Computed values

formula, space group, system, theory, result
trigonal ordered WSe₁.₆Te₀.₄, P3m1, on the lattice of Pt5Se8Te2, r²SCAN+rVV10, mean distance to the nearest neighbour 2.607 Å; mean distance from the W site to its 6 nearest neighbours 2.620 Å
tetragonal Al₄As₂GaSb₃, I4̄m2, -1.5% biaxial strain in the (001) plane, HSE06, volume 26.2 Å³ per atom